First-principles data

According to DFT-PBEsol, Mo5Ru3 (space group P4/mmm) has an E_f of 0.25 eV atom⁻¹.
According to DFT (LDA), Ca2AuSb (space group P4/mmm) has a cell volume per atom of 24.2 Å³/atom.
At the DFT-PBEsol level, TiSi5C6 (space group P3m1) shows a cell volume per atom of 10.7 Å³/atom.
At the DFT-HSE06 level, Ti2MoPt (space group Fm-3m) shows a min. optical phonon freq. at Γ (imag. as negative) of 190.0 1/cm.
At the DFT-PBEsol level, ordered Cs1.5Rb0.5S (space group P-4m2) shows a computed band gap E_g of 1.93 eV.
At the DFT-r2SCAN level, AgH3N3C3O3Cl (space group R3m) shows a total (electronic + ionic) dielectric constant of 5.5.
According to PET-MAD-S 1.6 (machine-learned potential), TiRh2Sn (space group I4/mmm) has a cell volume per atom of 15.6 Å³/atom.
According to DFT-PBEsol, ZrIrZnIn (space group F-43m) (+2% strain along [110], no Poisson relaxation) has a computed band gap E_g of 0.00 eV.
According to MACE-MPA-0 (machine-learned potential), Ta2WC2Si (space group I4mm) (remark: without LO-TO splitting) has a highest-frequency Γ mode without LO–TO splitting of 557 1/cm.
At the DFT-HSE06 level, ordered Mg0.25Cd0.25Hg0.5S (space group I-42m) (remark: without LO-TO splitting) shows a highest-frequency Γ mode without LO–TO splitting of 331 1/cm.
At the vdW-DF2 level, Ba2SrSb2 (space group P-3m1) (remark: doubtful) shows a conduction-band effective mass of 0.17 m_0.
At the DFT-HSE06 level, CdSn4O5 (space group I-4m2) shows a computed band gap E_g of 0.00 eV.
At the r2SCAN+D3(BJ) level, AlAsGeSe (space group P3m1) shows a cell volume per atom of 24.5 Å³/atom.
According to DFT-HSE06, SnBrI (space group C2/m) (on the lattice of PbBrI) has a computed minimum direct energy gap of 2.644 eV.
At the DFT-PBEsol level, Al3InSe4 (space group Pm-3m) (+1.6% uniaxial strain along [110]) shows an energy difference ΔE with respect to the unstrained lattice of 0.771 meV per atom and a uniaxial normal stress (compression negative) of 0.631 GPa.
According to LDA (VWN), ordered ZrS1.5Te0.5 (space group P3m1) (+1% (0001) biaxial strain) has a density of states N(E) averaged over approximately E_F ± 0.2 eV of 0.255 states/eV per atom.